First-principles data

β-Si<sub>3</sub>N<sub>4</sub>(10-10) (clean surface), etch step CCl4(g) → CCl3 (near the surface, with no covalent bond to it) + Cl (on 1 Si), with the surface's N-Si and N-Si parted (CCl4 breaking its C-Cl bond), 1.32 nm² surface cell by r2SCAN+rVV10 (remark: a lower product lies off this path; charges from the smooth valence density) => total QTAIM charge of the gas-derived atoms with the reaction products adsorbed -0.77 e
near-interface Ga dangling bond with three N back-bonds at SiO<sub>2</sub> on both polar faces of Al<sub>0.25</sub>Ga<sub>0.75</sub>N, 0.6 Å into the Al0.25Ga0.75N from interface 1, the metal face, (0001), of Al0.25Ga0.75N against SiO2, total charge 0, reaction: among the atoms of Ga-H + H2O, a step that breaks Ga-H, Ga-O and O-H and forms Al-O, Ga-O and H-H by DFT-HSE06 (remark: one path at one site in one model; may include a change elsewhere in the stack; not checked against measurements) => initial state (IS) energy with the noninteracting neutral passivated defect and H<sub>2</sub>O gas molecule as the reference -1.37 eV, final-state energy relative to the isolated neutral passivated site and gas-phase H<sub>2</sub>O -0.33 eV
rutile O<sub>2</sub>Sn (P4<sub>2</sub>/mnm, #136), S<sub>O</sub>, total spin moment of 1 μB in the +5 charge state and 0 μB in the +4 charge state by HISS (remark: one charge is never the lowest (negative U); the same atoms are lower as another defect; it has rearranged away from the named sites; an unsure charge correction; such barriers missed their lab check, and real ones can be far lower) => classical electron-capture energy barrier from the crossing of the configuration-coordinate curves, initial charge +5 0.33 eV, ΔE<sub>b</sub> for e⁻ capture (Marcus), initial charge state +5 0.24 eV, classical h⁺ capture barrier (CCD curve crossing, q<sub>initial</sub> = +4) 0.04 eV, activation barrier for capture of a hole at charge +4, Marcus model 0.05 eV
phosphosilicate glass (PSG) with P:Si = 1:8 (Si<sub>32</sub>P<sub>4</sub>O<sub>74</sub> model), reaction P=O + HCl → P(Cl)-OH of one molecule with one P=O bond, for a typical P=O bond of 1.45 Å, d(P–O) = 1.45, 1.57, 1.58, 1.58 Å at the attacked P, doubly bonded O coordinated to 1 P by transition-state theory on r2SCAN+rVV10 (remark: not checked against measurements; the glass is a bond-switching model; no tunnelling or back reaction) => log10 of the pre-exponential factor in s⁻¹ at 900 °C, including the zero-point contribution 11.3
surface reaction Rh(acac)3(ads) → Rh(acac)2(ads) + acac(ads) on Rh(211) at an initial B coverage of 11.2 nm⁻², 1.78 nm² cell, acac: acetylacetonate by rev-vdW-DF2 (remark: this method missed its lab check on clean surfaces' barriers; DFT didn't follow the whole path; the clean surface's value is doubtful) => ΔE<sub>TS</sub> relative to the clean surface (gas-phase reference for both) 0.49 eV
ZnO:Ti (P6₃mc) with [Ti] = 5.9×10²⁰ cm⁻³ (1.39% of Zn sites), periodic charge-neutral doping, pristine r2SCAN lattice constants, SOC not included by TASK on r2SCAN geometries (remark: the same calculation in HSE06 missed its lab check; the Fermi level is uncertain) => Fermi level relative to the valence band maximum 3.148 eV, absorption-edge blueshift 1.223 eV
monoclinic HfO<sub>2</sub>, Si<sub>Hf</sub>–Ca<sub>Hf</sub> pair, charge -2, atom: O with 1 Si at 1.62 Å, 1 Hf at 2.01 Å and 1 Ca at 2.30 Å, 1.6 Å from the defect by PBEsol ΔSCF on r2SCAN geometries (remark: such values missed their lab check) => oxygen 1s core-electron binding energy minus its value at the same site in the defect-free lattice 0.16 eV, O 1s BE shift referenced to the mean over O sites in the pristine host -0.07 eV
MoF<sub>5</sub>* → MoF<sub>4</sub>* + F* on Mo(110) precovered with 14.3 Al/nm², surface cell area 1.12 nm² by rev-vdW-DF2 (remark: this method missed its lab check on clean surfaces' barriers) => E<sub>TS</sub> − E(gas-phase reactant) -3.60 eV, ΔE<sub>TS</sub> relative to the clean surface (gas-phase reference for both) 0.30 eV